First-principles data

r2SCAN gives La3SnO6 [R-3, No. 148] an electrons per atom (filled shells, Sn 5p) of 0.9, a band centre from the valence band top (filled shells, Sn 5p) of -4.12 eV, an electrons per atom (filled shells, O 2p) of 4.8 and a band centre from the valence band top (filled shells, O 2p) of -2.79 eV.